{"compound": "tetragonal Fe3Mo3Co", "space_group": "I4mm", "method": "DFT (PBEsol)", "density of states N(E) averaged over approximately EF ± 0.4 eV [states/eV per atom]": 1.112, "electron spin polarization in an energy window around EF [%]": -2.73, "maximum atom-resolved spin moment [Bohr magnetons]": 1.893, "ΔE_mix vs. I4/mmm Fe6Co and I4/mmm Mo6Co [meV per atom]": 105.9}
{"compound": "TiPt4Se8Te2", "space_group": "P3m1", "system": "neutral Pt vacancy (site 1 of 4), 45-atom cell", "method": "rVV10", "density of states N(E) averaged over approximately EF ± 0.4 eV [states/eV per atom]": 0.462, "total magnetization of the cell [Bohr magnetons]": 0.000, "maximum atom-resolved spin moment [Bohr magnetons]": 0.000}
{"compound": "Ba2SrAu6", "space_group": "P-31m", "system": "neutral Ba vacancy, 27-atom cell", "method": "r2SCAN meta-GGA", "remark": "doubtful: the average over energy may be far from the value at the Fermi level itself, and can even change the other way", "density of states N(E) averaged over approximately EF ± 0.4 eV [states/eV per atom]": 0.271}
{"compound": "monoclinic Zr3W3N4", "space_group": "C2", "system": "neutral N vacancy (V_N) (site 1 of 2), calculated in a cell of 30 atoms", "method": "r2SCAN meta-GGA", "density of states N(E) averaged over approximately EF ± 0.4 eV [states/eV per atom]": 0.408}
{"compound": "orthorhombic Ru3NiAl4", "space_group": "Pmmm", "system": "Co-for-Ni substitution (Co_Ni), doped with 16.7% cobalt", "method": "r2SCAN meta-GGA", "density of states N(E) averaged over approximately EF ± 0.4 eV [states/eV per atom]": 0.539}
{"compound": "trigonal Mo3SnS6Se2", "space_group": "P3m1", "method": "rVV10", "density of states N(E) averaged over approximately EF ± 0.4 eV [states/eV per atom]": 0.091}
{"compound": "orthorhombic HfZrCuSi4", "space_group": "Cmcm", "method": "HISS", "density of states N(E) averaged over approximately EF ± 0.4 eV [states/eV per atom]": 0.200}
{"compound": "Ca3Sc2HfAs6", "space_group": "C2/m", "method": "DFT-LDA", "density of states N(E) averaged over approximately EF ± 0.4 eV [states/eV per atom]": 0.454}